DFT results

When a dilute O solute in Y2ZrN3 in P-3m1 is calculated with r²SCAN, the heat of solution of O on N's site is -6.44 eV, the heat of solution of O on N's site at saturation is 0.13 eV and the change of volume by one atom of O on N's site is -1.5 Å³.
When O as a dilute alloying solute in Ta₂Sc₅N₅ in I4/mmm is calculated with r²SCAN, the heat of solution of O on N's site is -6.87 eV, the heat of solution of O on N's site at saturation is 0.14 eV and the change of volume by one atom of O on N's site is -1.8 Å³.
When O as a dilute alloying solute in Zr₂ScN in R3m is calculated with r²SCAN, the heat of solution of O on N's site is -7.18 eV, the heat of solution of O on N's site at saturation is -0.27 eV and the change of volume by one atom of O on N's site is -2.1 Å³.
When O as a dilute alloying solute in HfSc₂N₃ in P3̄m1 is calculated with r²SCAN, the heat of solution of O on N's site is -6.22 eV, the heat of solution of O on N's site at saturation is -0.13 eV and the change of volume by one atom of O on N's site is -1.0 Å³.
We ran r²SCAN on O as a dilute alloying solute in AmN (americium nitride) in Fm3̄m and found that its heat of solution of O on N's site is -5.73 eV, its heat of solution of O on N's site at saturation is -0.03 eV and its change of volume by one atom of O on N's site is 1.1 Å³.
We ran r²SCAN on a dilute O solute in Ti2W3N6 in P6322 and found that its heat of solution of O on N's site is -1.99 eV, its heat of solution of O on N's site at saturation is 1.55 eV and its change of volume by one atom of O on N's site is 0.6 Å³.
We ran r²SCAN on O as a dilute alloying solute in Hf₄Sc₅N₆ in R3̄m and found that its heat of solution of O on N's site is -7.52 eV, its heat of solution of O on N's site at saturation is -0.64 eV and its change of volume by one atom of O on N's site is -1.9 Å³.
When O as a dilute alloying solute in HfY₄N₅ in R3̄m is calculated with r²SCAN, the heat of solution of O on N's site is -6.77 eV, the heat of solution of O on N's site at saturation is -0.18 eV and the change of volume by one atom of O on N's site is -2.2 Å³.